DFT results

amorphous InGaZnO4 of low density (5.24 g/cm³), 17 O atoms (those within 4 Å of the defect) at an O vacancy holding two H (charge 0; as two H on metals; the missing O was bonded to 2 Ga and 2 Zn; nearest metals Ga at 1.8 Å, Zn at 2.1 Å, Ga at 2.7 Å, Zn at 2.7 Å and Zn at 3.6 Å) | r2SCAN (remark: not checked against measurements; a learned potential made the glass; includes a lasting rearrangement of the glass) | mean initial-state O 1s core-level shift (CLS) in binding energy vs. the same atoms without the defect -0.20 eV